Computed values

compound; space group; system; method; result
Si3Ge2Sn; Imm2, #44; biaxially strained by -2.4% in the (001) plane; r²SCAN; average volume per atom 22.4 Å³/atom
WTeO6; P4mm, #99; -; PBE; compression modulus 178 GPa
Na6MnTe4; P63mc, #186; AFM, alternating (0001) planes; RPBE; largest on-site spin moment 4.420 μ_B
Al4P2AsSb; P-42m, #111; uniaxial strain ε = -3.6% along [110]; PBE; "E(ε) − E(0) 10.76 meV/atom; σ_uniaxial (tensile > 0) -4.068 GPa"